First-principles data

Ba2O5Sc2 in #15
functional: r2SCAN meta-GGA
nearest neighbours (Sc–O): 1.93 Å
nearest neighbours (Ba–O): 2.66 Å

Pd2Sr3Zn4 in #12
functional: r2SCAN meta-GGA
nearest neighbours (Pd–Zn): 2.54 Å
nearest neighbours (Sr–Zn): 3.29 Å
nearest neighbours (Sr–Pd): 3.31 Å

As3NbOSr3 in #62
functional: r2SCAN+rVV10
nearest neighbours (Nb–O): 1.88 Å
nearest neighbours (Nb–As): 2.44 Å
nearest neighbours (Sr–O): 2.50 Å

Br6CrCs2K in #225
functional: r2SCAN+U+rVV10
nearest neighbours (Cr–Br): 2.51 Å
nearest neighbours (K–Br): 3.05 Å
nearest neighbours (Cs–Br): 3.95 Å